{"formula": "hydroxylated monoclinic ZrO2(-111), with 4.5 bridging OH per nm²", "case": "reaction O-H* + HfCl4 → O-HfCl3* + HCl at a full inhibitor layer of trimethoxy(propyl)silane (bound by Si(nPr)(OMe)3 + H* → SiC5H13O2* + CH4O; 2.3 per nm²), 1.33 nm² cell, gas at 10 Pa", "xc": "transition-state theory on rev-vdW-DF2//r²SCAN+rVV10", "remark": "not checked against measurements; other bonds change too; with estimated vibrations", "Arrhenius activation energy of the reaction from the adsorbed state (250 °C) [eV]": 1.26, "log10 of the rate constant of the reaction from the adsorbed state in s⁻¹ (250 °C)": -0.8, "log10 of the reverse rate constant in s⁻¹ (250 °C)": 11.3, "log10 of the reaction probability per collision (250 °C)": -15.3}
{"formula": "antipolar orthorhombic (Pbca) HfO2 with Ce on 6.25% of the cation sites", "case": "clamped to the polar phase's (001) plane at -1% biaxial strain, in its own lowest orientation, one quasi-random Hf30Ce2O64 cell", "xc": "HSE06 on r²SCAN+rVV10 geometries", "remark": "not checked against measurements", "highest filled level relative to the polar Pca21 film's (aligned at the anions) [eV]": -0.13, "lowest empty level relative to the polar Pca21 film's (aligned at the anions) [eV]": 0.00}
{"formula": "amorphous-phase MgSiO3", "case": "reaction Si-O + HF → Si-F + H-O of one molecule with one Si-O bond, at one 1.61 Å bond picked as typical, with the attacked Si bonded to 4 O, and the leaving O to 2 Si and 1 Mg at angles of 126° and 130° to the bond, with the molecule beside it, before it reacts", "xc": "r²SCAN+rVV10", "remark": "a learned potential made the glass; other bonds change too", "Bader charge of the attacked Si [e]": 3.25, "Bader charge of the leaving O [e]": -1.65, "Bader charge of the molecule's F [e]": -0.82, "Bader charge of the transferred H [e]": 0.68}
{"formula": "TiC", "sg": "Fm-3m", "case": "interstitial Ni", "xc": "r²SCAN", "remark": "not checked against measurements", "solution energy (against bulk Ni) [eV]": 4.93}
{"formula": "Zn-Si co-doped wurtzite AlN with 16.7% Zn and 16.7% Si on the cation sites", "case": "(0001)-oriented film at +2% biaxial strain, single Al32Zn8Si8N48 special quasirandom structure", "xc": "r²SCAN+rVV10", "remark": "this method missed its lab check", "electromechanical coupling kt² [%]": 7.5}
{"formula": "oxygen vacancy close to the Si(001)–SiO2 interface in structural model 2", "case": "within a-SiO2, 0.2 Å beyond interface 1, first shell of 2 Si", "xc": "HSE", "remark": "one site in one model", "net spin moment (charge state +1) [μB]": 1, "shortest distance across the vacancy, Si-Si (charge state +1) [Å]": 4.52, "largest Hirshfeld spin of one atom, on Si (charge state +1) [μB]": 0.57}
{"formula": "amorphous 4:1:1 indium-gallium-zinc oxide", "case": "O atom (bonded to 4 In; to 3 In without the defect; 3.56 Å from the defect) at an O vacancy (charge +2; the missing O was bonded to 3 In and 1 Zn; nearest metals Zn at 2.1 Å, In at 2.4 Å, In at 2.7 Å, In at 2.8 Å and Ga at 3.2 Å)", "xc": "HSE06 on r²SCAN geometries", "remark": "such values missed their lab check; a learned potential made the glass; includes a lasting rearrangement of the glass", "quadrupole coupling C_Q of ¹⁷O [MHz]": -1.54}
{"formula": "KCu4Se3", "sg": "P4/mmm, No. 123", "case": "after r2SCAN structural relaxation", "xc": "HSE", "ballistic conductance per area (across the (001) plane) [×10¹⁵ S/m²]": 0.0969, "ballistic conductance per area (across the (100) plane) [×10¹⁵ S/m²]": 0.280, "ballistic conductance per area (across the (110) plane) [×10¹⁵ S/m²]": 0.266, "ballistic conductance per area (across the (101) plane) [×10¹⁵ S/m²]": 0.267, "ballistic conductance per area (across the (111) plane) [×10¹⁵ S/m²]": 0.260}